CaSrPBr (110) [P4/mmm], 6.1 Å film
functional: GGA-PBE
electron affinity: 2.35 eV

NbW [Cmmm]
functional: LDA
cell parameter a: 3.186 Å
b lattice parameter: 4.493 Å
lattice constant c: 4.517 Å
theoretical density: 14.21 g cm⁻³
average nearest-neighbour interatomic distance: 2.754 Å
shortest interatomic distance: 2.754 Å

NiTiSi2 (001) [Pmmn], 14.5 Å film
functional: GGA-PBEsol
WF: 3.62 eV

NiCoRuSi6 (100) [Imm2], 5.7 Å film
functional: GGA-PBE
surface energy σ: 1.43 J/m²

AlGa4As4Sb [Cm]
functional: r²SCAN
remark: doubtful: it includes the strain energy of another functional's geometry
ΔEf: -0.42 eV atom⁻¹

Al5Cu (100) [Cmmm], 3.9 Å film
functional: PET-MAD-S 1.6 (machine-learned potential)
surface energy σ: 1.15 J/m²

Ga4AlAs5 [R3m], neutral Ga vacancy (site 1 of 4), 30-atom cell, from the pure elements
functional: GGA-PBE
formation energy E_f: 3.23 eV

MoWS3Se [P3m1], neutral O_i, 24-atom cell
functional: PBE+D3(BJ)
computed largest gap near EF: 0.593 eV
computed energy gap between occupied and unoccupied states: 0.593 eV

RuCuBaAs2 [I-4m2], Ca_Ba, 1 in 5
functional: GGA-PBE
energy of substitution: 0.59 eV

InAl [P4/mmm]
functional: GGA-PBE
mean atomic volume: 22.3 Å3/atom

MoWO6 [P4mm], Nb_W, 1 in 4
functional: GGA-PBE
remark: doubtful
total magnetization of the cell: 0.004 μ_B
maximum spin magnetic moment on a single atom: 0.000 μ_B

Al2NP [R-3m], C_N, 25% C
functional: r²SCAN
cell parameter a: 3.135 Å
lattice constant c: 16.61 Å
average of the 6 shortest interatomic distances from the doping site: 2.099 Å
volume change per atom: -0.026 %